DFT results

formula  system  functional  remark  transition level above valence band of amorphous Si3N4 (+1/0) [eV]  transition level above valence band of amorphous Si3N4 (0/-1) [eV]
an N vacancy near the interface of SiO2 on Si3N4  1.8 Å into the amorphous Si3N4 from interface 1, at a site bonded to 3 Si  r²SCAN  one site in one model; a metastable level in HSE06; the defect moves or rebonds away from this site; the same calculation in HSE06 missed its lab check  1.76  1.73